First-principles data

crystal & space group & theory & near-Fermi-level density of states (DOS, window half-width ≈ 0.4 eV) [states/eV per atom] \\
\hline
Sc$_3$Hf$_2$N$_4$ & C2/m & PBEsol & 0.332 \\